Calculated properties

* Y<sub>2</sub>V<sub>3</sub>O<sub>9</sub> (P2<sub>1</sub>, No. 4): r²SCAN+U interstitial lithium storage capacity 28 mAh/g
* NdVO<sub>3</sub> (P2<sub>1</sub>/m, No. 11): r²SCAN+U interstitial lithium storage capacity 54 mAh/g